{"compound": "CdHg5Te6", "space_group": "P1", "system": "substitutional gold impurity at the mercury site (site 3 of 5), 1 out of 10", "method": "MACE-MPA-0 (machine-learned potential)", "substitution energy E_sub [eV]": 0.22}
{"compound": "MoRh4Pt4", "space_group": "I4/mmm", "system": "(100)-oriented surface, film thickness 8.2 Å", "method": "r2SCAN+D3(BJ)", "work function [eV]": 5.17}
{"compound": "TiCr2", "space_group": "Fd-3m", "system": "Mo substituting for Cr, 1 in 16", "method": "vdW-DF-cx", "remark": "doubtful: it includes the strain energy of another functional's geometry", "substitution energy E_sub [eV]": 0.38}
{"compound": "CuSbS2", "space_group": "P-1", "system": "neutral S vacancy (4-fold site), 32-atom cell, from the pure elements", "method": "PBEsol", "formation enthalpy [eV]": 1.28}
{"compound": "HfZr3O", "space_group": "R-3m", "system": "Cl substituting for O, 1 in 7", "method": "SevenNet-0 (machine-learned potential)", "substitution energy E_sub [eV]": 4.30}
{"compound": "Mg3Rh2Zn4", "space_group": "C2/m", "system": "(100) surface, 8.3 Å film", "method": "r2SCAN+SOC", "remark": "doubtful: it includes the strain energy of another functional's geometry", "surface energy per unit area [J/m2]": 1.49}
{"compound": "eta2-AlCu", "method": "mBEEF", "D(E) averaged from about 0.4 eV below to about 0.4 eV above EF [states/eV per atom]": 0.206}
{"compound": "CaMgAu4In2", "space_group": "R-3m", "system": "(11-20)-oriented surface, film thickness 9.5 Å", "method": "PET-OMat-S (machine-learned potential)", "surface energy per unit area [J/m2]": 0.60}
{"compound": "La2Ag3Cu2", "space_group": "C2/m", "system": "substitutional indium impurity at the silver site (11-fold site), 1 out of 12", "method": "r2SCAN", "unit-cell edge length a [Å]": 10.31, "unit-cell parameter b [Å]": 4.160, "unit-cell edge length c [Å]": 7.100, "mean distance between the dopant and its 11 nearest neighbours [Å]": 3.123, "per-atom volume change ΔV/V0 [%]": 1.299}
{"compound": "Ni9Hf7Ti2", "space_group": "Cm", "method": "WC", "D(E) averaged from about 0.4 eV below to about 0.4 eV above EF [states/eV per atom]": 0.994}
{"compound": "mercuric bromide (HgBr2)", "space_group": "P-3m1", "system": "two-dimensional crystal, thickness of 3 layers", "method": "HSE06+D3", "calculated electronic band gap [eV]": 2.85, "experiment": "bulk HgBr2 (Cmc21): band gap 3.5 eV (end member of Hg(Br,I)2 series)"}
{"compound": "La2BiS", "space_group": "R-3m", "system": "substitutional strontium impurity at the lanthanum site, 1 out of 14", "method": "PBEsol", "substitution energy E_sub [eV]": 0.37}